Simulation summary

compound, symmetry, case, theory, remark, result
TiSn3S4Te4, Cm, "Cl substituting for Te (site 1 of 3), 1 in 8", HSE, doubtful: it includes the strain energy of another functional's geometry, substitutional energy -1.39 eV
Na2PbMnBr6, "R3, #146", "neutral Pb-on-Br antisite (PbBr) (site 2 of 2), 30-atom cell, from the pure elements", r²SCAN, -, E_form 4.34 eV
ordered In0.4Ga0.6P, "I-4m2, #119", "(1 0 0) facet, 4.0 Å film", GGA-PBEsol, -, valence band maximum below the vacuum level 5.29 eV
SrMoO4, Cmcm, -, HSE, -, theoretical band-gap energy 5.64 eV
Ir2Rh, "P4/mmm, #123", "neutral Ir-on-Rh antisite (IrRh), 54-atom cell, Ir-rich", GGA-PBEsol, -, E_form -0.07 eV
RuPt8, "I4/mmm, #139", "(1 1 0) facet, 11.7 Å film", r2SCAN+SOC, -, work function Φ 5.59 eV
Pb3SeTe2, "C2/c, #15", -, GGA-PBEsol, -, theoretical band-gap energy 0.43 eV
WTiO4, "P21212, #18", -, HSEsol, -, theoretical band-gap energy 0.00 eV